| formula | symmetry | case | functional | remark | result | observed |
|---|---|---|---|---|---|---|
| GaBSb2 | P-4m2 | - | optB88-vdW | - | mean atomic volume 24 Å³ per atom | - |
| NiRhAl2 intermetallic | Imm2 | fixed NiAgAl2 cell | r2SCAN | - | mean density of states in a window of roughly ±0.2 eV centred on EF 0.647 states/eV per atom; avg. Fermi velocity vF 3.818 10⁵ m/s | - |
| Zr3Rh intermetallic | Pm-3n | fixed Nb3Rh cell | PBEsol | - | mean density of states in a window of roughly ±0.2 eV centred on EF 0.972 states/eV per atom; arithmetic mean of the Voigt and Reuss shear moduli 41.32 GPa; VRH Young's modulus 117.1 GPa; c11 355.4 GPa; c12 173.2 GPa; c44 22.78 GPa | - |
| erbium zirconium oxide Er2Zr2O7 | C2/m | - | PBEsol | - | density ρ 5.951 g/cm³; mean NN distance 2.021 Å; lattice parameter along the a axis 6.897 Å; b 9.339 Å; unit-cell edge length c 5.525 Å; conventional-cell β 99.53 degrees | Er2Zr2O7 (fluorite, Fm-3m): density 7.471 g/cm³ (ceramic, theoretical density) |
| ordered Ba0.75Sr0.25Mg | P4/mmm | - | r2SCAN-L | doubtful: it includes the strain energy of another functional's geometry | ΔEf -0.1 eV atom⁻¹ | - |
| C10H2F4O2Te | P-1 | - | rVV10 | - | bulk modulus K 16 GPa | - |
| Hf3NbCN2 | Imm2 | -0.5% axial strain in the [001] direction | PBEsol | - | calculated bandgap 0.0 eV | - |
| In4SiO8 | C2/m | fixed Y4SiO8 cell | r2SCAN | - | electron band mass 0.24 mₑ | - |